Pd₈Te in I4/mmm | rVV10 (remark: doubtful: it includes the strain energy of another functional's geometry) | formation energy per atom -0.1 eV atom⁻¹
Sr₂CaPt₇Al₂ in C2/m, germanium substitutional on aluminum, site fraction 1/6 | r²SCAN | lattice parameter a 9.691 Å | b lattice parameter 5.595 Å | c 8.988 Å | mean dopant-site bond length (CN = 6) 2.495 Å | change in cell volume per atom 0.172 %
ScNbFeGe₂ in C2/m | r²SCAN | calculated VBM–CBM gap 0.0 eV
CaY₅Ru₄ in P4/mmm | MACE-MPA-0 (machine-learned potential) | V/N 23 Å³/atom
Y4SiGeTe2 in P2/m, Bi substituting for Te (site 1 of 2), 1 in 8 | GGA-PBEsol | electronic DOS in a window of about ±0.4 eV centered on the Fermi energy 0.342 states/eV per atom
CdHgZn₆Te₇Se in Cm | Stillinger-Weber (force field) | G_H 20.39 GPa | Hill Young's modulus E_H 54.18 GPa | max. Γ phonon freq. (computed cell) 294.5 1/cm | formation energy referenced to the Cm phases of CdHgZn₆Te₈ and CdHgZn₆Se₈ 10.09 meV per atom | ν_VRH 0.329 | longitudinal acoustic velocity (polycrystalline average) 3.637 km/s
HfNb₂VO₈ in Cmmm, nitrogen substitutional on oxygen (next to 1 Hf and 2 Nb), site fraction 1/16 | GGA-PBEsol | electronic DOS in a window of about ±0.4 eV centered on the Fermi energy 0.370 states/eV per atom | spin polarization around the Fermi energy 74.04 % | net spin magnetisation per cell 4.782 μ_B | maximum site-projected spin moment 1.507 μ_B
Nb₅MoN₆ in P3̄1m | r²SCAN | electronic DOS in a window of about ±0.4 eV centered on the Fermi energy 0.340 states/eV per atom | formation energy referenced to the P63/mmc phases of MoN and NbN -12.98 meV per atom
La₂Rh₂Zn in C2/c, (001) surface, 7.7-Å-thick slab | optB88-vdW (remark: doubtful: it includes the strain energy of another functional's geometry) | surface energy σ 1.6 J/m^2
CuIn₂Se₃Cl in Cm | GGA-PBEsol (remark: without LO-TO splitting) | highest optical phonon frequency at Γ 279 1/cm
SrMgAu2Ga2 in P-3m1 | GGA-PBEsol | formation energy per atom -0.6 eV atom⁻¹
LaPdPb in P31m, Sn substituting for Pb, 1 in 9 | PET-OMat-S (machine-learned potential) | substitution energy E_sub -0.5 eV
Sc₂VPt₉ in P4/mmm, neutral carbon at an interstitial site, 24-atom supercell | GGA-PBEsol | displacement d_max of the most displaced host atom 0.165 Å
CsCl-type TiRu, zinc substitutional on ruthenium, site fraction 1/16 | DFT-LDA | electronic DOS in a window of about ±0.4 eV centered on the Fermi energy 0.383 states/eV per atom
Y₂ScHf₃Ir₆ in Immm | r²SCAN+SOC | V/N 18 Å³/atom
Rb₂CdCl₂Br₂ in I4/mmm | r²SCAN | V/N 33 Å³/atom
MgLa3Ag4 in P4/mmm | r²SCAN | electronic DOS in a window of about ±0.4 eV centered on the Fermi energy 0.846 states/eV per atom
Nb₂CoNi₃ in P6₃/mmc, (101̄0) surface, 4.1-Å-thick slab | r²SCAN (remark: doubtful) | surface energy σ 2.4 J/m^2
V₆CrGe in Pm3̄, neutral vacancy on the vanadium sublattice, 32-atom supercell, referenced to the pure elements | PET-OMat-S (machine-learned potential) | defect formation enthalpy ΔH_f 2.8 eV
LaCmCl6 in P-6 | LDA (VWN) (remark: doubtful: it includes the strain energy of another functional's geometry) | formation energy relative to the P63/m end members CmCl3 and LaCl₃ 4.784 meV per atom
β-Ti₃Au in Pm3̄n, molybdenum substitutional on gold, 12.5% Mo-doped | GGA-PBEsol | electronic DOS in a window of about ±0.4 eV centered on the Fermi energy 1.194 states/eV per atom
B₅P₂As₂Sb in R3m | B3LYP | calculated largest E_g near the Fermi energy 1.539 eV | calculated HOMO-LUMO gap 1.539 eV
RuIr₈ in I4/mmm, (110) surface, 5.7-Å-thick slab | HSE | E_vac − E_F 5.4 eV
PbClI in P3m1, two-dimensional (2D) nanosheet, 2-layer-thick film | vdW-DF-cx | calculated VBM–CBM gap 2.7 eV
YFeF₆ in Fm3̄m, (001) surface, 4.1-Å-thick slab | r²SCAN | IP 6.8 eV
Hf₄Pd₂Ag₅Au in I4mm | r²SCAN | electronic DOS in a window of about ±0.4 eV centered on the Fermi energy 0.371 states/eV per atom | formation energy referenced to the P4mm phases of Hf₂PdAu₃ and Hf₂PdAg₃ -4.258 meV per atom
Ba8Pd3P in R-3m, Se substituting for P, 1 in 4 | HSE | substitution energy E_sub -1.5 eV
Ta₂NbB₄ in P1 | PET-MAD-S 1.6 (machine-learned potential) | formation energy per atom -0.8 eV atom⁻¹
PtPd₉Ag₂ in P4/mmm, neutral silver on the palladium site (site 4 of 4), 24-atom supercell, referenced to the pure elements | GGA-PBEsol | defect formation enthalpy ΔH_f 0.0 eV
BaLuAuTe₃ in Cmcm | optPBE-vdW | formation energy per atom -1.2 eV atom⁻¹
LaRu₂B₂, thin (010)-oriented layer, ~9 Å thick, outermost La replaced by Y | GGA-PBEsol | average nearest-neighbour interatomic distance 2.177 Å | thickness d from the bottommost to the topmost atom 7.457 Å | minimum distance d_min from a substitution site to any atom in the rest of the slab 2.729 Å
Mo₂Ir₅Pt in Amm2, tungsten substitutional on molybdenum (site 2 of 2), site fraction 1/8 | r²SCAN+SOC (remark: doubtful: it includes the strain energy of another functional's geometry) | substitution energy E_sub 0.0 eV